{"compound": "ordered Ta₀.₅Nb₀.₅N", "space_group": "Pmc2₁, no. 26", "method": "PET-OMAD-S (machine-learned potential)", "Voigt–Reuss–Hill shear modulus [GPa]": 62.73, "isotropic Young's modulus in the Voigt–Reuss–Hill (VRH) scheme [GPa]": 172.6, "ν_H": 0.376, "polycrystalline longitudinal sound velocity [km s⁻¹]": 5.651, "S-wave velocity of the polycrystalline material [km s⁻¹]": 2.519, "Debye temperature from elastic wave velocities [K]": 362.9}
{"compound": "KAu2PSe4", "space_group": "I222", "system": "at 1.5 GPa", "method": "GW (G0W0@r²SCAN)", "calculated minimum direct band gap [eV]": 1.830}
{"compound": "Ca2Mg3Ga", "space_group": "R-3m", "method": "optB86b-vdW", "calculated band gap [eV]": 0.00}
{"compound": "In₂Al₂AsBi₃", "space_group": "R3m, no. 160", "method": "DFT-PBEsol", "Voigt–Reuss–Hill shear modulus [GPa]": 19.18, "isotropic Young's modulus in the Voigt–Reuss–Hill (VRH) scheme [GPa]": 50.09, "elastic modulus C11 [GPa]": 71.56, "elastic modulus C12 [GPa]": 31.30, "elastic modulus C13 [GPa]": 25.86, "elastic modulus C33 [GPa]": 77.96}
{"compound": "ScGa6AlN8", "space_group": "P-42m", "method": "PET-OMAD-S (machine-learned potential)", "elastic modulus C44 [GPa]": 110.9, "ν_H": 0.294, "polycrystalline longitudinal sound velocity [km s⁻¹]": 7.293, "S-wave velocity of the polycrystalline material [km s⁻¹]": 3.940, "Debye temperature from elastic wave velocities [K]": 578.3}
{"compound": "Ga₂AlBN₄", "space_group": "R3m, no. 160", "method": "DFT (LDA)", "volume per atom [Å³/atom]": 9.6}
{"compound": "Ag₃Cd", "space_group": "Pm-3m, no. 221", "method": "PBEsol+SOC", "wavenumber of the lowest-lying optical phonon at the Brillouin zone centre (negative if imaginary) [cm⁻¹]": 107.5}
{"compound": "GaB4P4Sb", "space_group": "I-4", "method": "DFT-PBEsol", "B_0 [GPa]": 134}
{"compound": "YNi₂Si₂", "space_group": "I4/mmm, no. 139", "method": "BEEF-vdW", "formation energy per atom [eV/atom]": -0.83}
{"compound": "Hg3S2Te", "space_group": "R3m", "method": "DFT-HSE06", "calculated band gap [eV]": 0.00}
{"compound": "SrLaIr", "space_group": "Cmcm", "method": "MACE-MPA-0 (machine-learned potential)", "Voigt–Reuss–Hill shear modulus [GPa]": 15.31, "isotropic Young's modulus in the Voigt–Reuss–Hill (VRH) scheme [GPa]": 40.96, "ν_H": 0.337, "polycrystalline longitudinal sound velocity [km s⁻¹]": 3.005, "S-wave velocity of the polycrystalline material [km s⁻¹]": 1.488, "Debye temperature from elastic wave velocities [K]": 154.2}
{"compound": "CaTiPt2Al", "space_group": "I-4m2", "method": "PET-MAD-S 1.6 (machine-learned potential)", "Voigt–Reuss–Hill shear modulus [GPa]": 37.60, "isotropic Young's modulus in the Voigt–Reuss–Hill (VRH) scheme [GPa]": 100.8, "elastic modulus C11 [GPa]": 132.9, "elastic modulus C12 [GPa]": 85.50, "elastic modulus C13 [GPa]": 87.06, "elastic modulus C33 [GPa]": 171.6}
{"compound": "Pb₃Cd₂S₂Se₃", "space_group": "R3m, no. 160", "method": "r²SCAN+rVV10", "calculated minimum direct band gap [eV]": 1.006}
{"compound": "Ni₄AuIn₃", "space_group": "P4/mmm, no. 123", "method": "SevenNet-l3i5 (machine-learned potential)", "remark": "doubtful: it relaxed to a cell whose proportions differ from the given one's by over 8%", "wavenumber of the lowest-lying optical phonon at the Brillouin zone centre (negative if imaginary) [cm⁻¹]": 61.58}
{"compound": "NaKHgTe", "space_group": "F-43m, no. 216", "method": "mBJ", "calculated minimum direct band gap [eV]": 2.261}
{"compound": "LaHfN₂", "space_group": "R-3m, no. 166", "method": "DFT-PBEsol", "formation energy per atom [eV/atom]": -1.71}